1. gas-phase dissociation GeH2Ph⁺ → GeHPh + H⁺: ωB97M-V//ωB97X-D3(BJ) (remark: not checked against measurements) fragmentation energy at 0 K 8.91 eV
2. the gas-phase dissociation BH2(SiMe3)⁺ (rearranged) → BH2⁺ + SiMe3: ωB97M-V//ωB97X-D3(BJ) (remark: not checked against measurements) fragmentation energy at 0 K 3.69 eV
3. gas-phase dissociation Ru(MeCp)(dmpd)⁺ → Ru(dmpd)⁺ + MeCp, dmpd: 2,4-dimethylpentadienyl: ωB97M-V//ωB97X-D3(BJ) (remark: not checked against measurements) fragmentation energy at 0 K 4.39 eV
4. elimination of neutral H2O from gaseous Co(CO)(NO)(OH2)⁻ (a loosely bound anionic complex) to form Co(CO)(NO)⁻: ωB97M-V//ωB97X-D3(BJ) (remark: not checked against measurements; spin-contaminated) fragmentation energy at 0 K 0.36 eV
5. reaction ScH2(OH)⁺(g, rearranged) → ScH(OH)(g) + H⁺(g): ωB97M-V//ωB97X-D3(BJ) (remark: not checked against measurements) fragmentation energy at 0 K 9.38 eV
6. gas-phase reaction SO2⁻ → SO⁻ + O: ωB97M-V//ωB97X-D3(BJ) (remark: not checked against measurements) fragmentation energy at 0 K 5.55 eV
7. gas-phase dissociation Ti(MeCp)F3⁺ → Ti(MeCp)F2 + F⁺: ωB97M-V//ωB97X-D3(BJ) (remark: not checked against measurements) fragmentation energy at 0 K 13.63 eV
8. the gas-phase dissociation TiCp(NH2)⁺ → TiCp⁺ + NH2: ωB97M-V//ωB97X-D3(BJ) (remark: not checked against measurements) fragmentation energy at 0 K 3.68 eV
9. I⁺ elimination from SnClI2⁺ in vacuum to yield SnClI: ωB97M-V//ωB97X-D3(BJ) (remark: not checked against measurements) fragmentation energy at 0 K 3.17 eV
10. the gas-phase dissociation Mo(NtBu)H2⁻ → MoH2⁻ + NtBu: ωB97M-V//ωB97X-D3(BJ) (remark: not checked against measurements) fragmentation energy at 0 K 4.45 eV
11. the gas-phase dissociation HfPh(OMe)3⁻ → Hf(OMe)3⁻ + Ph: ωB97M-V//ωB97X-D3(BJ) (remark: not checked against measurements; the ion is at best metastable) fragmentation energy at 0 K 3.10 eV
12. dissociation of gaseous PH(CF3)⁻ into PH⁻ and CF3: ωB97M-V//ωB97X-D3(BJ) (remark: not checked against measurements) fragmentation energy at 0 K 4.01 eV
13. gas-phase dissociation HfCl3(OEt)⁺ → HfCl3⁺ + OEt: ωB97M-V//ωB97X-D3(BJ) (remark: not checked against measurements; a structure keeps a stray imaginary mode) fragmentation energy at 0 K 2.79 eV
14. reaction WHCl5⁺(g, rearranged) → WCl5(g) + H⁺(g): ωB97M-V//ωB97X-D3(BJ) (remark: not checked against measurements) fragmentation energy at 0 K 7.36 eV
15. gas-phase dissociation Ni(MeCp)(allyl)⁺ (rearranged) → Ni(allyl)⁺ + MeCp: ωB97M-V//ωB97X-D3(BJ) (remark: not checked against measurements) fragmentation energy at 0 K 3.82 eV
16. gas-phase dissociation APTES⁺ → CH3CH2OSi(OCH2CH3)CH2CH2CH2NH2 + OEt⁺ (rearranged), parent molecule: (3-aminopropyl)triethoxysilane: ωB97M-V//ωB97X-D3(BJ) (remark: not checked against measurements) fragmentation energy at 0 K 3.59 eV